Simulation summary

CsKRb2Ag4Te4 (I4mm)
functional: r2SCAN+D4
εs: 11.4

Li2SiTeO6 (R3)
functional: r2SCAN meta-GGA
εs: 9.5

LaY3O4F4 (I4mm)
functional: r2SCAN meta-GGA
εs: 14.2

Sr2La2O2S3 (C2/m)
functional: r2SCAN meta-GGA
εs: 12.3

K2Pd3Se4 (Fmmm)
functional: DFT (PBEsol)
remark: doubtful
εs: 13.5

vacancy-ordered double perovskite Cs2SnBr6 (Fm-3m)
functional: r2SCAN meta-GGA
εs: 5.9

Sr2TlInBr5Cl (P1)
functional: r2SCAN meta-GGA
εs: 11.7

K3H2F (Immm), at 3 GPa
functional: r2SCAN meta-GGA
εs: 5.4